| Compound | Symmetry | System | Functional | Peak figure of merit with electrons at 900 K for the lattice scaled from 300 K |
|---|---|---|---|---|
| actinium phosphide | Fm-3m | temperature: 900, bands: hse06, carriers: electrons, doping: 19 | derived from AMSET without the carriers' screening of phonons (r²SCAN's bands fitted to HSE06's, with spin-orbit coupling), and from the phonons' Boltzmann equation (r²SCAN) | 0.43 |
| MoO3 | I23 | temperature: 300 | derived from AMSET without the carriers' screening of phonons (r²SCAN's bands fitted to HSE06's, with spin-orbit coupling), and from the phonons' Boltzmann equation (r²SCAN) | 0.34 |
| Cs2VSbO6 | Pnma | temperature: 300 | derived from AMSET without the carriers' screening of phonons (r²SCAN's bands fitted to HSE06's, with spin-orbit coupling), and from the phonons' Boltzmann equation (r²SCAN) | 0.25 |
| Bi6TeO12 | P-1 | - | derived from AMSET without the carriers' screening of phonons (r²SCAN's bands fitted to HSE06's, with spin-orbit coupling), and from the phonons' Boltzmann equation (r²SCAN) | 0.32 |
| TaCu3Po4 | P-43m | temperature: 300 | derived from AMSET without the carriers' screening of phonons (r²SCAN's bands fitted to HSE06's, with spin-orbit coupling), and from the phonons' Boltzmann equation (r²SCAN) | 2.45 |
| ordered Hg0.125Cd0.875S2 | R-3 | temperature: 900, bands: hse06, carriers: electrons, doping: 19 | derived from AMSET without the carriers' screening of phonons (r²SCAN's bands fitted to HSE06's, with spin-orbit coupling), and from the phonons' Boltzmann equation (r²SCAN+rVV10) | 0.33 |
| CaBi2O6 | P-31m | - | derived from AMSET without the carriers' screening of phonons (r²SCAN's bands fitted to HSE06's, with spin-orbit coupling), and from the phonons' Boltzmann equation (r²SCAN) | 0.090 |
| Cu6TaNbTe8 | F-43m | temperature: 900, bands: hse06, carriers: electrons, doping: 19 | derived from AMSET without the carriers' screening of phonons (r²SCAN's bands fitted to HSE06's, with spin-orbit coupling), and from the phonons' Boltzmann equation (r²SCAN) | 0.84 |
| Se2S | P21/c | temperature: 900, bands: hse06, carriers: electrons, doping: 19 | derived from AMSET without the carriers' screening of phonons (r²SCAN's bands fitted to HSE06's, with spin-orbit coupling), and from the phonons' Boltzmann equation (r²SCAN+rVV10) | 1.99 |
| RaLa2ZnTe5 | I4/mcm | temperature: 300 | derived from AMSET without the carriers' screening of phonons (r²SCAN's bands fitted to HSE06's, with spin-orbit coupling), and from the phonons' Boltzmann equation (r²SCAN) | 0.75 |
| ordered Hg0.5Zn0.5Se | Pna21 | temperature: 300 | derived from AMSET without the carriers' screening of phonons (r²SCAN's bands fitted to HSE06's, with spin-orbit coupling), and from the phonons' Boltzmann equation (r²SCAN) | 0.8 |
| Ga4SnO8 | C2/m | - | derived from AMSET without the carriers' screening of phonons (r²SCAN's bands fitted to HSE06's, with spin-orbit coupling), and from the phonons' Boltzmann equation (r²SCAN) | 0.050 |
| LiMoO2 | P-1 | - | derived from AMSET without the carriers' screening of phonons (r²SCAN's bands fitted to HSE06's, with spin-orbit coupling), and from the phonons' Boltzmann equation (r²SCAN) | 0.58 |
| V2O5 | C2/m | - | derived from AMSET without the carriers' screening of phonons (r²SCAN's bands fitted to HSE06's, with spin-orbit coupling), and from the phonons' Boltzmann equation (r²SCAN+rVV10) | 0.070 |
| Ba3GaN3 | P63/m | temperature: 300 | derived from AMSET without the carriers' screening of phonons (r²SCAN's bands fitted to HSE06's, with spin-orbit coupling), and from the phonons' Boltzmann equation (r²SCAN) | 0.28 |
| Ag3TaTe4 | P-43m | temperature: 900, bands: hse06, carriers: electrons, doping: 19 | derived from AMSET without the carriers' screening of phonons (r²SCAN's bands fitted to HSE06's, with spin-orbit coupling), and from the phonons' Boltzmann equation (r²SCAN+rVV10) | 1.56 |
| AgCuMgGeTe4 | I-4 | temperature: 900, bands: hse06, carriers: electrons, doping: 19 | derived from AMSET without the carriers' screening of phonons (r²SCAN's bands fitted to HSE06's, with spin-orbit coupling), and from the phonons' Boltzmann equation (r²SCAN+rVV10) | 1.46 |
| Ag2MgSiTe4 | I-4 | temperature: 300 | derived from AMSET without the carriers' screening of phonons (r²SCAN's bands fitted to HSE06's, with spin-orbit coupling), and from the phonons' Boltzmann equation (r²SCAN+rVV10) | 1.91 |
| Ag3Au3Ge10P12 | R3m | temperature: 900, bands: hse06, carriers: electrons, doping: 19 | derived from AMSET without the carriers' screening of phonons (r²SCAN's bands fitted to HSE06's, with spin-orbit coupling), and from the phonons' Boltzmann equation (r²SCAN+rVV10) | 4.71 |
| ScSiTe3 | R-3 | temperature: 300 | derived from AMSET without the carriers' screening of phonons (r²SCAN's bands fitted to HSE06's, with spin-orbit coupling), and from the phonons' Boltzmann equation (r²SCAN+rVV10) | 0.99 |
| ordered Mg3As1.5P0.5 | P42/nmc | - | derived from AMSET without the carriers' screening of phonons (r²SCAN's bands fitted to HSE06's, with spin-orbit coupling), and from the phonons' Boltzmann equation (r²SCAN+rVV10) | 0.38 |
| KBaBiUO7 | Imma | temperature: 300 | derived from AMSET without the carriers' screening of phonons (r²SCAN's bands fitted to HSE06's, with spin-orbit coupling), and from the phonons' Boltzmann equation (r²SCAN) | 0.42 |
| Li6LaSb3 | R-3m | temperature: 300 | derived from AMSET without the carriers' screening of phonons (r²SCAN's bands fitted to HSE06's, with spin-orbit coupling), and from the phonons' Boltzmann equation (r²SCAN) | 1.22 |
| zincospiroffite (Zn2Te3O8) | - | temperature: 300 | derived from AMSET without the carriers' screening of phonons (r²SCAN's bands fitted to HSE06's, with spin-orbit coupling), and from the phonons' Boltzmann equation (r²SCAN) | 0.24 |
| AsTe2 | P21/c | temperature: 300 | derived from AMSET without the carriers' screening of phonons (r²SCAN's bands fitted to HSE06's, with spin-orbit coupling), and from the phonons' Boltzmann equation (r²SCAN+rVV10) | 2.48 |
| Ag2PdO3 | Cm | temperature: 300 | derived from AMSET without the carriers' screening of phonons (r²SCAN's bands fitted to HSE06's, with spin-orbit coupling), and from the phonons' Boltzmann equation (r²SCAN) | 1.51 |
| AgCuSc2Te4 | R3m | temperature: 900, bands: hse06, carriers: electrons, doping: 19 | derived from AMSET without the carriers' screening of phonons (r²SCAN's bands fitted to HSE06's, with spin-orbit coupling), and from the phonons' Boltzmann equation (r²SCAN) | 2.12 |
| ordered CdAs0.5P0.5 | P21/c | temperature: 300 | derived from AMSET without the carriers' screening of phonons (r²SCAN's bands fitted to HSE06's, with spin-orbit coupling), and from the phonons' Boltzmann equation (r²SCAN+rVV10) | 2.93 |
| NaCu3O2 | Ibam | temperature: 300 | derived from AMSET without the carriers' screening of phonons (r²SCAN's bands fitted to HSE06's, with spin-orbit coupling), and from the phonons' Boltzmann equation (r²SCAN+U) | 0.56 |
| TlCuZrS3 | Cmcm | temperature: 300 | derived from AMSET without the carriers' screening of phonons (r²SCAN's bands fitted to HSE06's, with spin-orbit coupling), and from the phonons' Boltzmann equation (r²SCAN) | 1.04 |
| magnesium polonide | F-43m | - | derived from AMSET without the carriers' screening of phonons (r²SCAN's bands fitted to HSE06's, with spin-orbit coupling), and from the phonons' Boltzmann equation (r²SCAN+rVV10) | 0.2 |
| CaMo2O4 | P-1 | temperature: 300 | derived from AMSET without the carriers' screening of phonons (r²SCAN's bands fitted to HSE06's, with spin-orbit coupling), and from the phonons' Boltzmann equation (r²SCAN) | 0.15 |